PBE gives the (112) surface of Sc<sub>3</sub>Zr (space group I4/mmm) a surface energy per unit area of 1.30 J/m2.
PBE gives the (001) surface of TiMo<sub>2</sub> (space group I4/mmm) a surface energy per unit area of 2.50 J/m2.
r2SCAN+rVV10 predicts that the (001) surface of CsSrPd<sub>3</sub>Sb<sub>3</sub> (space group C2/m) has a surface energy per unit area of 0.16 J/m2.
r2SCAN+D4 gives the (11-22) surface of Th<sub>2</sub>CTeSe (space group P3m1) a surface energy per unit area of 0.26 J/m2.